Calculated properties

| Formula | Symmetry | Method | Result |
|---|---|---|---|
| monoclinic MnCr2Se4 | C2/m, No. 12 | r2SCAN+rVV10 | mass density 5.66 g/cm³; energy relative to the most stable decomposition products 17 meV/atom; cohesion energy 3.97 eV atom⁻¹ |
| monoclinic Cd24Zn7WO32 | Cm, No. 8 | r²SCAN | mass density 6.48 g/cm³; energy relative to the most stable decomposition products 93 meV/atom; cohesion energy 3.39 eV atom⁻¹; N(EF) 0.09 per eV per atom |